First-principles data

We ran rev-vdW-DF2 on ethanedinitrile (Pbca, no. 61) (at 2 GPa) and found that its m_h* (harmonic average over directions) is 2.544 m₀. In the lab, Se (trigonal, P3121) shows a hole mass of 1.4 m_e (density-of-states). We ran rev-vdW-DF2 on Se (C2/c) and found that its m_h* (harmonic average over directions) is 0.485 m₀. We ran PBEsol on MgCdHg4S6 (Cm) (+0.8% uniaxial strain along [100]) and found that its m_h* (harmonic average over directions) is 0.173 m₀, its E(ε) − E(0) is 0.215 meV atom⁻¹ and its uniaxial stress (+ tensile, − compressive) is 0.374 GPa. When C6H5I2N (P212121) (+1% biaxial strain in the (010) plane) is calculated with r²SCAN+D3(BJ)-ATM, the m_h* (harmonic average over directions) is 3.889 m₀, the E(ε) − E(0) is 0.053 meV atom⁻¹ and the average in-plane stress (tensile positive) is 0.074 GPa. We ran LAK on bismuth orthoniobate (Cmc2_1, no. 36) and found that its m_h* (harmonic average over directions) is 1.517 m₀. We ran SCAN on ordered Si0.5Ge0.5O2 (P2_1/c, no. 14) (on the lattice of TiGeO4) and found that its m_h* (harmonic average over directions) is 1.449 m₀. We ran PBEsol+D3(BJ) on C22H2F10O2S3 (P-1, no. 2) (remark: doubtful) and found that its m_h* (harmonic average over directions) is 5.296 m₀. We ran rVV10 on α-tetrathiafulvalene (C6H4S4) and found that its m_h* (harmonic average over directions) is 2.033 m₀. When C12H10P2Te2 (P1, no. 1) (at 4 GPa) is calculated with rVV10, the m_h* (harmonic average over directions) is 0.759 m₀. We ran LDA on α-AgGaO2 (R-3m) (+1.6% uniaxial strain along [0001], other dimensions held) (remark: doubtful) and found that its m_h* (harmonic average over directions) is 0.622 m₀. When calcium monosulfide (P6_3/mmc, no. 194) is calculated with PBEsol, the m_h* (harmonic average over directions) is 0.490 m₀. We ran r²SCAN on ordered CsMg0.5Cd0.5Sb0.75As0.25 (Fmm2, no. 42) and found that its m_h* (harmonic average over directions) is 0.447 m₀. We ran mBJ on Be4ZnS5 (I-4m2) and found that its m_h* (harmonic average over directions) is 0.713 m₀. When C6H4N2O4 (P2_1/c, no. 14) (at 4.5 GPa) is calculated with rVV10, the m_h* (harmonic average over directions) is 1.989 m₀. When Cu2SrO2 (I4_1/amd, no. 141) (+2% biaxial strain in the (001) plane, other dimensions held) is calculated with r²SCAN, the m_h* (harmonic average over directions) is 0.848 m₀, the E(ε) − E(0) is 4.570 meV atom⁻¹ and the average in-plane stress (tensile positive) is 2.724 GPa. When PtSnS2Se2 (Pm, no. 6) is calculated with rev-vdW-DF2, the m_h* (harmonic average over directions) is 0.603 m₀.